{"formula": "Co2ZnGe", "sg": "Fm-3m", "xc": "MACE-MPA-0 (machine-learned potential)", "E_f [eV/atom]": -0.14}
{"formula": "CrHfC2", "sg": "R-3m", "xc": "PBE", "remark": "doubtful", "E_f [eV/atom]": -0.35}
{"formula": "perovskite SrMoO3", "sg": "Pm-3m", "xc": "PBEsol", "E_f [eV/atom]": -2.50, "expt.": "formation enthalpy = -306 kcal/mol (298 K)"}
{"formula": "Ti2WCN2", "sg": "Imm2", "xc": "PBEsol", "E_f [eV/atom]": -1.16}
{"formula": "SbGaSe2Te", "sg": "R3m", "xc": "PET-OMAD-S+D3(BJ) (machine-learned potential)", "E_f [eV/atom]": -0.26}
{"formula": "Zn6GaSb", "sg": "P-6m2", "xc": "r2SCAN+SOC", "remark": "doubtful: it includes the strain energy of another functional's geometry", "E_f [eV/atom]": 0.19}
{"formula": "HfWO4", "sg": "I-4m2", "xc": "PBE", "E_f [eV/atom]": -2.57}
{"formula": "Ag3Cu2NiSb2", "sg": "Amm2", "xc": "PET-OMat-S (machine-learned potential)", "remark": "doubtful: it relaxed to a cell whose proportions differ from the given one's by over 8%", "E_f [eV/atom]": 0.09}
{"formula": "Co4HfZrSi4", "sg": "C2/m", "xc": "PBE", "remark": "doubtful: it includes the strain energy of another functional's geometry", "E_f [eV/atom]": -0.73}
{"formula": "SrCaSn2O6", "sg": "Pmma", "case": "Pmma order with 67% unlike pairs", "xc": "r²SCAN", "E_f [eV/atom]": -2.50}
{"formula": "TiNb", "sg": "Pmmn", "xc": "PBE", "remark": "doubtful: it includes the strain energy of another functional's geometry", "E_f [eV/atom]": 0.11}
{"formula": "Si3As4", "sg": "P6_3/m", "xc": "PBE", "E_f [eV/atom]": 0.20}
{"formula": "LiCo2Sn", "sg": "Fm-3m", "xc": "MACE-MPA-0 (machine-learned potential)", "E_f [eV/atom]": -0.04}
{"formula": "HfTa3Si4", "sg": "Pmmn", "xc": "PET-OMAD-S (machine-learned potential)", "E_f [eV/atom]": -0.36}
{"formula": "SnGeSi4O12", "sg": "C2", "xc": "LDA", "remark": "doubtful: it includes the strain energy of another functional's geometry", "E_f [eV/atom]": -2.59}
{"formula": "Zr2SSe3", "sg": "P3m1", "xc": "PET-OMAD-S (machine-learned potential)", "remark": "doubtful: it includes the strain energy of another functional's geometry", "E_f [eV/atom]": -1.28}